DFT results

formula & space group & case & theory & remark & result \\
\hline
Sr$_{3}$In$_{2}$As$_{4}$ & C2/c & at 300 kelvin & r2SCAN+rVV10 & - & lattice thermal conductivity (κ$_{l}$) along [100] 1.2 W m⁻¹ K⁻¹; κ$_{L}$,b 1.2 W m⁻¹ K⁻¹; lattice thermal conductivity along [001] 0.90 W m⁻¹ K⁻¹ \\
CuMnInSe$_{3}$ & Cm & at 300 kelvin & r2SCAN+rVV10 & - & lattice thermal conductivity (κ$_{l}$) along [100] 4.5 W m⁻¹ K⁻¹; κ$_{L}$,b 5.2 W m⁻¹ K⁻¹; lattice thermal conductivity along [001] 4.3 W m⁻¹ K⁻¹ \\
PbFCl-type strontium fluorochloride & - & at 600 kelvin & r²SCAN & - & κ$_{L}$ 1.6 W m⁻¹ K⁻¹; κ$_{lat}$ without phonon-isotope scattering 1.6 W m⁻¹ K⁻¹; lattice thermal conductivity of a polycrystal with 100 nm grains 1.4 W m⁻¹ K⁻¹; lattice thermal diffusivity 0.79 mm²/s; volumetric heat capacity at constant volume 2.06 MJ/(m³ K); anharmonic phonon linewidth as a percentage of phonon frequency (weighted by heat capacity) 5.5 \\
AlIrF$_{6}$ & R-3 & at 600 kelvin & r²SCAN & - & lattice thermal conductivity (κ$_{l}$) along [100] 7.6 W m⁻¹ K⁻¹; κ$_{L}$,b 7.6 W m⁻¹ K⁻¹; lattice thermal conductivity along [001] 10 W m⁻¹ K⁻¹ \\
Nd$_{3}$WO$_{6}$(BO$_{3}$) & P6$_{3}$ & at 600 kelvin & r²SCAN & - & lattice thermal conductivity (κ$_{l}$) along [100] 1.6 W m⁻¹ K⁻¹; κ$_{L}$,b 1.6 W m⁻¹ K⁻¹; lattice thermal conductivity along [001] 1.7 W m⁻¹ K⁻¹ \\
ZnScCrS$_{4}$ & Imma & at 600 kelvin & r²SCAN & - & lattice thermal conductivity (κ$_{l}$) along [100] 5.2 W m⁻¹ K⁻¹; κ$_{L}$,b 5.4 W m⁻¹ K⁻¹; lattice thermal conductivity along [001] 5.4 W m⁻¹ K⁻¹ \\
Ba$_{2}$Ca$_{2}$P$_{2}$O & I4/mmm & at 300 kelvin & r2SCAN+rVV10 & - & lattice thermal conductivity (κ$_{l}$) along [100] 5.3 W m⁻¹ K⁻¹; κ$_{L}$,b 5.3 W m⁻¹ K⁻¹; lattice thermal conductivity along [001] 3.0 W m⁻¹ K⁻¹ \\
ZnIn2Se4 & P-42m & at 300 K & r2SCAN+rVV10 & - & κ$_{L}$ 6.1 W m⁻¹ K⁻¹; κ$_{lat}$ without phonon-isotope scattering 6.2 W m⁻¹ K⁻¹; lattice thermal conductivity of a polycrystal with 100 nm grains 3.4 W m⁻¹ K⁻¹; lattice thermal diffusivity 4.1 mm²/s; volumetric heat capacity at constant volume 1.48 MJ/(m³ K); anharmonic phonon linewidth as a percentage of phonon frequency (weighted by heat capacity) 0.93 \\
La$_{2}$YScO$_{6}$ & P2$_{1}$/c & at 600 kelvin & r²SCAN & - & lattice thermal conductivity (κ$_{l}$) along [100] 1.6 W m⁻¹ K⁻¹; κ$_{L}$,b 1.5 W m⁻¹ K⁻¹; lattice thermal conductivity along [001] 1.6 W m⁻¹ K⁻¹ \\
YOCl (yttrium oxychloride) & R-3m & at 300 kelvin & r2SCAN+rVV10 & - & κ$_{L}$ 13 W m⁻¹ K⁻¹; κ$_{lat}$ without phonon-isotope scattering 14 W m⁻¹ K⁻¹; lattice thermal conductivity of a polycrystal with 100 nm grains 8.2 W m⁻¹ K⁻¹; lattice thermal diffusivity 7.3 mm²/s; volumetric heat capacity at constant volume 1.85 MJ/(m³ K); anharmonic phonon linewidth as a percentage of phonon frequency (weighted by heat capacity) 1.2 \\
CaYbH2Cl2 & P4mm & at 300 K & r²SCAN & - & κ$_{L}$ 2.9 W m⁻¹ K⁻¹; κ$_{lat}$ without phonon-isotope scattering 2.9 W m⁻¹ K⁻¹; lattice thermal conductivity of a polycrystal with 100 nm grains 2.2 W m⁻¹ K⁻¹; lattice thermal diffusivity 1.6 mm²/s; volumetric heat capacity at constant volume 1.79 MJ/(m³ K); anharmonic phonon linewidth as a percentage of phonon frequency (weighted by heat capacity) 2.5 \\
YCrTiO$_{5}$ & Pbam & at 600 kelvin & r2SCAN+U & - & lattice thermal conductivity (κ$_{l}$) along [100] 2.2 W m⁻¹ K⁻¹; κ$_{L}$,b 3.8 W m⁻¹ K⁻¹; lattice thermal conductivity along [001] 3.1 W m⁻¹ K⁻¹ \\
YBi$_{2}$FeO$_{6}$ & R3 & at 300 kelvin & r2SCAN+U & - & κ$_{L}$ 1.8 W m⁻¹ K⁻¹; κ$_{lat}$ without phonon-isotope scattering 1.8 W m⁻¹ K⁻¹; lattice thermal conductivity of a polycrystal with 100 nm grains 1.6 W m⁻¹ K⁻¹; lattice thermal diffusivity 0.74 mm²/s; volumetric heat capacity at constant volume 2.44 MJ/(m³ K); anharmonic phonon linewidth as a percentage of phonon frequency (weighted by heat capacity) 6.4 \\
CrPSe$_{2}$S$_{2}$ & C2/m & at 600 kelvin & r2SCAN+rVV10 & - & κ$_{L}$ 3.6 W m⁻¹ K⁻¹; κ$_{lat}$ without phonon-isotope scattering 3.6 W m⁻¹ K⁻¹; lattice thermal conductivity of a polycrystal with 100 nm grains 2.4 W m⁻¹ K⁻¹; lattice thermal diffusivity 2.0 mm²/s; volumetric heat capacity at constant volume 1.82 MJ/(m³ K); anharmonic phonon linewidth as a percentage of phonon frequency (weighted by heat capacity) 1.9 \\
SrAlON & Pca2$_{1}$ & at 600 kelvin & r²SCAN & - & κ$_{L}$ 2.2 W m⁻¹ K⁻¹; κ$_{lat}$ without phonon-isotope scattering 2.2 W m⁻¹ K⁻¹; lattice thermal conductivity of a polycrystal with 100 nm grains 2.0 W m⁻¹ K⁻¹; lattice thermal diffusivity 0.84 mm²/s; volumetric heat capacity at constant volume 2.67 MJ/(m³ K); anharmonic phonon linewidth as a percentage of phonon frequency (weighted by heat capacity) 6.0 \\
Sr(VO)$_{2}$(PO$_{4}$)$_{2}$ & Fdd2 & at 300 kelvin & r2SCAN+U & - & lattice thermal conductivity (κ$_{l}$) along [100] 3.8 W m⁻¹ K⁻¹; κ$_{L}$,b 3.6 W m⁻¹ K⁻¹; lattice thermal conductivity along [001] 5.5 W m⁻¹ K⁻¹ \\
scheelite-type scandium vanadate & I4$_{1}$/a & at 600 kelvin & r²SCAN & - & lattice thermal conductivity (κ$_{l}$) along [100] 3.6 W m⁻¹ K⁻¹; κ$_{L}$,b 3.6 W m⁻¹ K⁻¹; lattice thermal conductivity along [001] 2.7 W m⁻¹ K⁻¹ \\
Mg$_{3}$SiO$_{4}$F$_{2}$ & Pnma & at 600 kelvin & r²SCAN & - & lattice thermal conductivity (κ$_{l}$) along [100] 4.3 W m⁻¹ K⁻¹; κ$_{L}$,b 4.6 W m⁻¹ K⁻¹; lattice thermal conductivity along [001] 5.3 W m⁻¹ K⁻¹ \\
CuAlGeSe4 & I-4 & at 300 K & r²SCAN & - & κ$_{L}$ 7.0 W m⁻¹ K⁻¹; κ$_{lat}$ without phonon-isotope scattering 7.1 W m⁻¹ K⁻¹; lattice thermal conductivity of a polycrystal with 100 nm grains 3.3 W m⁻¹ K⁻¹; lattice thermal diffusivity 4.3 mm²/s; volumetric heat capacity at constant volume 1.64 MJ/(m³ K); anharmonic phonon linewidth as a percentage of phonon frequency (weighted by heat capacity) 1.4 \\
orthorhombic zinc silicon nitride & - & at 300 kelvin & r²SCAN & - & κ$_{L}$ 54 W m⁻¹ K⁻¹; κ$_{lat}$ without phonon-isotope scattering 56 W m⁻¹ K⁻¹; lattice thermal conductivity of a polycrystal with 100 nm grains 10 W m⁻¹ K⁻¹; lattice thermal diffusivity 21 mm²/s; volumetric heat capacity at constant volume 2.55 MJ/(m³ K); anharmonic phonon linewidth as a percentage of phonon frequency (weighted by heat capacity) 0.75 \\
melilite-type Ba$_{2}$MgGe$_{2}$O$_{7}$ & - & at 600 kelvin & r²SCAN & - & lattice thermal conductivity (κ$_{l}$) along [100] 1.7 W m⁻¹ K⁻¹; κ$_{L}$,b 1.7 W m⁻¹ K⁻¹; lattice thermal conductivity along [001] 1.2 W m⁻¹ K⁻¹ \\
MgFeCr4O8 & Cm & at 300 K & r2SCAN+U & - & κ$_{L}$ 22 W m⁻¹ K⁻¹; κ$_{lat}$ without phonon-isotope scattering 23 W m⁻¹ K⁻¹; lattice thermal conductivity of a polycrystal with 100 nm grains 9.4 W m⁻¹ K⁻¹; lattice thermal diffusivity 7.8 mm²/s; volumetric heat capacity at constant volume 2.86 MJ/(m³ K); anharmonic phonon linewidth as a percentage of phonon frequency (weighted by heat capacity) 0.68 \\
MnAsS$_{4}$ & C2/m & at 300 kelvin & r2SCAN+rVV10 & metallic, and in good metals electrons carry most of the heat; the lattice part leaves out scattering by electrons, so may be too high & κ$_{L}$ 15 W m⁻¹ K⁻¹; κ$_{lat}$ without phonon-isotope scattering 15 W m⁻¹ K⁻¹; lattice thermal conductivity of a polycrystal with 100 nm grains 9.0 W m⁻¹ K⁻¹; lattice thermal diffusivity 8.0 mm²/s; volumetric heat capacity at constant volume 1.92 MJ/(m³ K); anharmonic phonon linewidth as a percentage of phonon frequency (weighted by heat capacity) 0.92 \\
Cu$_{2}$InGaTe$_{4}$ & I-42m & at 600 kelvin & r2SCAN+rVV10 & - & κ$_{L}$ 4.1 W m⁻¹ K⁻¹; κ$_{lat}$ without phonon-isotope scattering 4.1 W m⁻¹ K⁻¹; lattice thermal conductivity of a polycrystal with 100 nm grains 2.3 W m⁻¹ K⁻¹; lattice thermal diffusivity 2.8 mm²/s; volumetric heat capacity at constant volume 1.45 MJ/(m³ K); anharmonic phonon linewidth as a percentage of phonon frequency (weighted by heat capacity) 3.5 \\